First-principles data

According to MACE-MPA-0 (machine-learned potential), LaCuZnGa2 in I-4m2, No. 119 has a lowest optical phonon at the zone centre (negative if imaginary) of 40.52 cm⁻¹.
At the MACE-MPA-0 (machine-learned potential) level, RbK3Na2Sb2 in P3m1, No. 156 shows a lowest optical phonon at the zone centre (negative if imaginary) of 38.39 cm⁻¹.
According to HSE12s, L12 PtPd3 has a calculated band gap of 0.00 eV.
According to DFT-HSE06, La2Pt in I4/mcm has an elastic constant C33 of 69.47 GPa, an elastic constant C44 of 9.05 GPa, a Poisson's ratio (Hill average) of 0.385, a longitudinal speed of sound in a polycrystal of 2.914 km/s, a transverse speed of sound in a polycrystal of 1.260 km/s and an elastic Debye temperature of 136.8 K.
At the DFT-PBEsol level, A15 Ta3Ge in Pm-3n, No. 223 shows a lowest optical phonon at the zone centre (negative if imaginary) of 33.86 cm⁻¹.
According to DFT-PBEsol, CaSc3 in P-6m2, No. 187 has an elastic constant C13 of 20.03 GPa, an elastic constant C33 of 71.19 GPa, an elastic constant C44 of 15.40 GPa, a Drude plasma energy (mean over directions) of 1.910 eV, a Drude plasma energy (in the basal plane) of 1.997 eV and a Drude plasma energy (along c) of 1.723 eV.
At the PET-OMat-S (machine-learned potential) level, Ca2Mg3Pd2 in C2/m, No. 12 (+2% biaxial strain in the (001) plane) shows a lowest optical phonon at the zone centre (negative if imaginary) of 72.11 cm⁻¹.
According to WC, Mo3Si4 in I4/mmm, No. 139 has a density of states within about 0.2 eV of the Fermi level of 0.251 states/eV per atom.
According to r2SCAN+D3(BJ), RbKMgH4 in I4mm (at 5 GPa) has a volume of 13.8 Å³ per atom.
At the DFT (LDA) level, Sn2HgO2Cl2 in C2/m (remark: doubtful: it relaxed to a cell whose proportions differ from the given one's by over 8%) shows an energy of formation of -1.39 eV per atom.
According to DFT-r2SCAN, VTiSi in I4/mmm, No. 139 has a resistivity from phonons at 300 K (in the basal plane) of 31.49 μΩ cm, a resistivity from phonons at 300 K (along c) of 64.81 μΩ cm, an electron-phonon coupling constant λ of 0.481 and an electrons' mean free path at 300 K of 3.321 nm.
According to PET-OMat-S (machine-learned potential), CsCdP in P-6m2 has a bulk modulus of 25 GPa.
At the HSE03 level, TaTiSi in I4/mmm, No. 139 shows a density of states within about 0.2 eV of the Fermi level of 0.454 states/eV per atom.
At the DFT-PBEsol level, Li2SrO2 in P-3m1, No. 164 shows a highest zone-centre vibration of the computed cell of 574.2 cm⁻¹.
At the mBJ level, magnesium sulfate in I-4, No. 82 (-0.5% uniaxial strain along [001]) shows a calculated band gap of 10.30 eV.
According to r2SCAN+rVV10, Bi4Se2S in R-3m (at 3 GPa) has a density of states within about 0.2 eV of the Fermi level of 0.079 states/eV per atom.